{"compound": "gaseous InMe2(acac)", "system": "name: (acetylacetonato)dimethylindium", "method": "G0W0@ωB97X-D3(BJ)//ωB97X-D3(BJ)", "remark": "not checked against measurements", "IE of occupied level 20, numbered from the top with degenerate levels merged [eV]": 22.6, "IE of occupied level 21, numbered from the top with degenerate levels merged [eV]": 23.5, "IE of occupied level 22, numbered from the top with degenerate levels merged [eV]": 23.7, "IE of occupied level 23, numbered from the top with degenerate levels merged [eV]": 24.2, "IE of occupied level 24, numbered from the top with degenerate levels merged [eV]": 24.7, "IE of occupied level 25, numbered from the top with degenerate levels merged [eV]": 31.4}
{"compound": "gaseous Ga(EtCp)Me2", "system": "name: (ethylcyclopentadienyl)dimethylgallium", "method": "G0W0@ωB97X-D3(BJ)//ωB97X-D3(BJ)", "remark": "not checked against measurements", "IE of occupied level 20, numbered from the top with degenerate levels merged [eV]": 25.3, "IE of occupied level 21, numbered from the top with degenerate levels merged [eV]": 25.3, "IE of occupied level 22, numbered from the top with degenerate levels merged [eV]": 26.6}
{"compound": "gaseous Zn(acac)2", "system": "name: bis(acetylacetonato)zinc", "method": "G0W0@ωB97X-D3(BJ)//ωB97X-D3(BJ)", "remark": "not checked against measurements", "IE of occupied level 20, numbered from the top with degenerate levels merged [eV]": 16.5, "IE of occupied level 21, numbered from the top with degenerate levels merged [eV]": 17.2, "IE of occupied level 22, numbered from the top with degenerate levels merged [eV]": 17.9, "IE of occupied level 23, numbered from the top with degenerate levels merged [eV]": 18.0, "IE of occupied level 24, numbered from the top with degenerate levels merged [eV]": 19.3, "IE of occupied level 25, numbered from the top with degenerate levels merged [eV]": 22.5}
{"compound": "gaseous SnCl4(NHMe2)", "system": "name: tetrachloro(dimethylamine)tin", "method": "G0W0@ωB97X-D3(BJ)//ωB97X-D3(BJ)", "remark": "not checked against measurements", "IE of occupied level 20, numbered from the top with degenerate levels merged [eV]": 30.1}
{"compound": "gaseous Sb(OEt)3", "system": "name: triethoxoantimony", "method": "G0W0@ωB97X-D3(BJ)//ωB97X-D3(BJ)", "remark": "not checked against measurements", "IE of occupied level 20, numbered from the top with degenerate levels merged [eV]": 23.9, "IE of occupied level 21, numbered from the top with degenerate levels merged [eV]": 30.0, "IE of occupied level 22, numbered from the top with degenerate levels merged [eV]": 30.7}